Formula, Space group, Case, Functional, Remark, DOS near E_F (about ±0.4 eV) [states/eV per atom]
Zn₂La₃Sr, "P4/mmm, No. 123", "substitutional copper impurity at the zinc site, 1 out of 8", r2SCAN, "doubtful: the cells may be in different spin or electronic states, so their differences needn't come from the stated change", 0.963